{"compound": "cubic NiIrZrLi", "space_group": "F-43m", "method": "rSCAN", "density of states within about 0.2 eV of the Fermi level [states/eV per atom]": 0.331, "mean Fermi velocity [10⁵ m/s]": 3.413}
{"compound": "CuRh3Al4", "space_group": "Pmmm", "method": "SevenNet-l3i5 (machine-learned potential)", "formation energy [eV per atom]": -0.9}